First-principles data

crystal	space group	case	method	remark	result
RuNiGeSi	P21	(100) surface, 4.7 Å film	PBE	-	surface energy γ 1.42 J/m²
TiMo	-	(010) film, slab thickness ca. 9 Å, Miller indices {110} referred to the underlying cubic lattice	LDA	-	density of states within about 0.2 eV of the Fermi energy 1.127 states/eV per atom
orthorhombic ordered Ge0.3Si0.7	No. 44	-	PET-OMat-S (machine-learned potential)	-	formation enthalpy 0.01 eV/atom
Co2P	Pnma	(001) surface, 9.8 Å film	PBEsol	-	average nearest-neighbour interatomic distance 2.170 Å; z_max − z_min of the slab's atomic positions 8.312 Å; shortest interatomic distance d_min 2.126 Å
trigonal HfSeTe	No. 156	sheet, 3-layer slab	vdW-DF2	-	calculated Eg 0.00 eV
tetragonal Ti2CoAl3	No. 99	Zn incorporated on the Al sublattice (Zn_Al) (next to 8 Al, 1 Co and 4 Ti), 16.7% Zn-doped	PBEsol	-	unit-cell parameter a 2.813 Å; length of lattice vector c 10.85 Å; average nearest-neighbor distance at the 13-coordinate dopant site 2.835 Å; relative variation of the volume per atom -0.644 %
rhombohedral ordered Na0.5Li0.5NbO3	No. 146	F incorporated on the O sublattice (F_O) (site 1 of 2), 1 out of 24	PBEsol	-	M_tot per cell 1 Bohr magnetons; largest single-site spin moment (m_max) 0.145 Bohr magnetons
monoclinic Li2AgAl3O6	No. 12	neutral antisite Li on the Al sublattice (Li_Al) (site 1 of 2), relative to the pure elements, supercell of 36 atoms	PBE	-	energy of formation 4.45 eV
hexagonal ordered GaTe0.5Se0.5	No. 186	neutral Ga interstitial (Ga_i), cell size N_atoms = 32	PBE+D3(BJ)	-	maximum host-atom displacement 0.224 Å
PdAu	-	(11-20) film, thickness ≈ 8 Å, indexed as {110} in the underlying cubic cell, Pt substituted for the outermost Pd	PBEsol	-	average nearest-neighbour interatomic distance 2.717 Å; height difference Δz between the highest and lowest atoms 7.083 Å; substituent–host nearest-neighbor distance in the film 2.659 Å
tetragonal BaPbNb2O6	No. 123	neutral Nb interstitial (Nb_i), relative to the pure elements, supercell of 30 atoms	r2SCAN	-	energy of formation 5.06 eV
Zr3Ni3Sb4	I-43d	Sn substituting for Sb, 12.5% Sn	r2SCAN	-	unit-cell parameter a 9.104 Å; average nearest-neighbor distance at the 3-coordinate dopant site 2.532 Å; relative variation of the volume per atom 0.322 %
(100)-oriented orthorhombic TiPdSi2 surface	No. 31	d_slab = 3.9 Å	PBEsol	-	average nearest-neighbour interatomic distance 2.455 Å; z_max − z_min of the slab's atomic positions 2.269 Å; shortest interatomic distance d_min 2.424 Å
InAlAsSb	R3m	Si substituting for As, 25% Si	PBE+D3(BJ)	-	density of states within about 0.4 eV of the Fermi energy 0.475 states/eV per atom
orthorhombic IrWO5	No. 38	neutral interstitial Li atom (Li_i), relative to the pure elements, supercell of 28 atoms	r2SCAN	-	energy of formation -2.41 eV
rhombohedral NiTiCl6	No. 146	-	PBEsol	doubtful	average electron effective mass 4.67 m_e
(100)-oriented orthorhombic ordered Hf0.5Zr0.5O2 surface	No. 59	d_slab = 3.6 Å	PBEsol	-	valence band maximum below the vacuum level 6.16 eV
trigonal Ga3Al3As5Sb	No. 156	neutral As vacancy (V_As) (site 2 of 5), relative to the pure elements, supercell of 36 atoms	PBE	-	energy of formation 3.86 eV
(10-10)-oriented rhombohedral LuY surface	No. 166	d_slab = 4.0 Å	PBEsol	-	work function 3.11 eV
(010)-oriented monoclinic NaLaAg2Zn2 surface	No. 8	d_slab = 7.0 Å	PBE	-	density of states within about 0.2 eV of the Fermi energy 0.584 states/eV per atom
β-Sn3N4	P63/m	neutral N vacancy (site 2 of 2), 28-atom cell, N-rich	vdW-DF-C09	doubtful: it includes the strain energy of another functional's geometry	energy of formation 0.98 eV
rutile TiO2	P42/mnm	neutral O vacancy, 48-atom cell	r2SCAN	doubtful: the moment doesn't fit the electron count, so bands are partly filled on this k-mesh	M_tot per cell 1.558 Bohr magnetons; largest single-site spin moment (m_max) 0.261 Bohr magnetons
rhombohedral YBiSSe2	No. 160	-	LDA	-	cell volume per atom 25.8 Å^3/atom
(110)-oriented monoclinic AlTaO4 surface	No. 12	d_slab = 10.9 Å	PBE0@PBE	-	calculated Eg 6.39 eV